DFT results

alpha-quartz SiO2, complex formed by a substitutional zirconium impurity at the silicon site and an oxygen interstitial, charge +2, spin 1, about C1 symmetry, nucleus: Si with 4 O at 1.56 to 1.91 Å, 2.76 Å from the atom with the most spin
functional: PBEsol on HSE06 geometries
∫(ρ↑ − ρ↓) dV over the atom's Voronoi cell: 0.025 electrons

Si, complex formed by a substitutional aluminum atom and a substitutional boron atom, charge -1, spin 1/2, about C3v symmetry, nucleus: Si with 1 B at 2.04 Å and 3 Si at 2.39 to 2.40 Å, 2.04 Å from the atom with the most spin, mean of 3 alike
functional: HSE
remark: probably depends on the cell's size
∫(ρ↑ − ρ↓) dV over the atom's Voronoi cell: 0.015 electrons
s-orbital spin population in the atom's PAW sphere: -0.001 electrons
spin-up minus spin-down p occupation in the atom's PAW sphere: 0.001 electrons
integrated d spin density inside the atomic PAW sphere: 0.005 electrons

sinoite (Si2N2O), complex formed by a nitrogen vacancy and hydrogen at an interstitial site, charge -1, spin 1/2, about C1 symmetry, nucleus: Si with 1 O at 1.68 Å, 2 N at 1.78 to 1.80 Å and 1 Si at 2.52 Å, 2.69 Å from the atom with the most spin
functional: DD-PBE0 on HSE06 geometries
remark: this charge is never the stable one
∫(ρ↑ − ρ↓) dV over the atom's Voronoi cell: 0.181 electrons

zinc-blende Si0.5Ge0.5, complex formed by a substitutional carbon impurity at the silicon site and a silicon vacancy, an ordered alloy, charge -1, spin 1/2, about Cs symmetry, nucleus: Ge with 3 Si at 2.41 to 2.44 Å, with the most spin, mean of 2 alike
functional: r2SCAN on HSE06 geometries
remark: the ground state is unsure; may be spin-contaminated
∫(ρ↑ − ρ↓) dV over the atom's Voronoi cell: 0.256 electrons